| Crystal | Space group | System | Functional | Remark | Result |
|---|---|---|---|---|---|
| Ca₂BiGaO₆ | #14 | - | r2SCAN | - | rms displacement along one axis at 0 K (Ca) 0.048 Å; rms displacement along one axis at 0 K (Bi) 0.026 Å; rms displacement along one axis at 0 K (Ga) 0.036 Å; rms displacement along one axis at 0 K (O) 0.058 Å |
| BaV₂O₂F₈ | #2 | - | r2SCAN+rVV10 | - | mean phonon frequency (Ba) 91 cm-1; mean phonon frequency (V) 397 cm-1; mean phonon frequency (O) 455 cm-1; mean phonon frequency (F) 315 cm-1 |
| anti-bixbyite Mg₃P₂ | - | - | r2SCAN | - | mean linear thermal expansion (100 K) 3.4 ppm/K; mean linear thermal expansion (200 K) 7.8 ppm/K; mean linear thermal expansion (300 K) 9.5 ppm/K; mean linear thermal expansion (400 K) 10.1 ppm/K; mean linear thermal expansion (500 K) 10.5 ppm/K; mean linear thermal expansion (700 K) 10.8 ppm/K |
| BaMg₃Sn₂ | #12 | - | r2SCAN | may be too low, without LO-TO splitting | highest phonon frequency 291 cm-1 |
| BaAg₂TiS₄ | #23 | holes | r2SCAN with spin–orbit coupling | The undoped crystal's own electrons and holes change the coefficient by 10 μV/K or more up to 10¹⁸ per cm³ at 600 K and up to 10¹⁹ at 900 K, and the second set's often at heavier doping and lower temperature too. Those values hang on the gap, and on giving electrons and holes the same relaxation time. r2SCAN usually makes a gap too narrow. HSE06 gives these bands a gap of 1.25 eV | highest power factor over relaxation time (300 K) 2.6 ×10¹⁰ W/(m K² s); highest power factor over relaxation time (600 K) 6.9 ×10¹⁰ W/(m K² s); highest power factor over relaxation time (900 K) 12 ×10¹⁰ W/(m K² s) |
| Pb₈Cd(BO₃)₆ | #148 | - | r2SCAN | - | static permittivity 17.4 |
| Cu₂InGaTe₄ | #82 | - | r2SCAN+rVV10 | - | rms displacement along one axis at 0 K (Cu) 0.052 Å; rms displacement along one axis at 0 K (In) 0.042 Å; rms displacement along one axis at 0 K (Ga) 0.046 Å; rms displacement along one axis at 0 K (Te) 0.039 Å |
| α-In(IO₃)₃ | - | at 300 K | r2SCAN | - | lattice thermal conductivity (a) 0.92 W/(m K); lattice thermal conductivity (b) 0.92 W/(m K); lattice thermal conductivity (c) 0.95 W/(m K) |